Computed values

Within r²SCAN + SOC, Tl2Cu2ThTe4 (C2/m) is found to have a valence spin splitting of 0.00 meV, a valence spin splitting coefficient α of 0.00 eV Å, a conduction spin splitting of 0.00 meV and a conduction spin splitting coefficient α of 0.00 eV Å.
Within r²SCAN + SOC, Rb3P2Cl9 (No. 164) is found to have a valence spin splitting of 0.00 meV, a valence spin splitting coefficient α of 0.00 eV Å, a conduction spin splitting of 0.00 meV and a conduction spin splitting coefficient α of 0.00 eV Å.
C12H13O9Rb (No. 2) was studied in r²SCAN + SOC, where its valence spin splitting equals 0.00 meV, its valence spin splitting coefficient α equals 0.00 eV Å, its conduction spin splitting equals 0.00 meV and its conduction spin splitting coefficient α equals 0.00 eV Å.
C12H17Cl2NO4 (No. 2) was studied in r²SCAN + SOC, where its valence spin splitting equals 0.00 meV, its valence spin splitting coefficient α equals 0.00 eV Å, its conduction spin splitting equals 0.00 meV and its conduction spin splitting coefficient α equals 0.00 eV Å.
Within r²SCAN + SOC, CaKRb2Br5 (No. 71) is found to have a valence spin splitting of 0.00 meV, a valence spin splitting coefficient α of 0.00 eV Å, a conduction spin splitting of 0.00 meV and a conduction spin splitting coefficient α of 0.00 eV Å.
InY2Na3O6 (No. 12) was studied in r²SCAN + SOC, where its valence spin splitting equals 0.00 meV, its valence spin splitting coefficient α equals 0.00 eV Å, its conduction spin splitting equals 0.00 meV and its conduction spin splitting coefficient α equals 0.00 eV Å.
C8H6Cl2Cu2N4 (P21/c) was studied in r²SCAN + SOC, where its valence spin splitting equals 0.00 meV, its valence spin splitting coefficient α equals 0.00 eV Å, its conduction spin splitting equals 0.00 meV and its conduction spin splitting coefficient α equals 0.00 eV Å.
Al3Ba3P5 (No. 167) was studied in r²SCAN + SOC, where its valence spin splitting equals 0.00 meV, its valence spin splitting coefficient α equals 0.00 eV Å, its conduction spin splitting equals 0.00 meV and its conduction spin splitting coefficient α equals 0.00 eV Å.